| Crystal | Space group | System | Method | Nearest-neighbor distance averaged over all atoms [Å] | Extent of the slab's atomic coordinates along the surface normal [Å] | Shortest interatomic distance d_min [Å] |
|---|---|---|---|---|---|---|
| ThOsSi3(100) slab | I4mm, tetragonal | film 12.6 angstroms in thickness | r2SCAN | 2.503 | 10.84 | 2.304 |
| ordered Mg0.2Zn0.8S0.8Se0.2(100) slab | Imm2, orthorhombic | film 7.7 angstroms in thickness | HSE06 | 2.320 | 6.205 | 2.279 |
| MgScPd4Sn2(11-20) slab | R-3m, rhombohedral | film 11.4 angstroms in thickness | r2SCAN | 2.732 | 9.382 | 2.664 |
| ordered Mg0.25Hg0.75S0.75Se0.25(11-20) slab | R3m, rhombohedral | film 6.3 angstroms in thickness | r2SCAN | 2.478 | 4.812 | 2.385 |
| Ta2Ir2AlSb | I-42d | (110) surface, 4.3 Å film | r2SCAN | 2.502 | 2.917 | 2.441 |
| CoNi3Al3 | Imm2 | (110) surface, 10.5 Å film | r2SCAN | 2.410 | 8.927 | 2.340 |
| Ru7Co | P-6m2 | (11-20) surface, 5.4 Å film | PBEsol | 2.485 | 3.812 | 2.367 |
| Y2RhPd(110) slab | Fm-3m, cubic | film 4.8 angstroms in thickness | r2SCAN | 2.741 | 2.551 | 2.710 |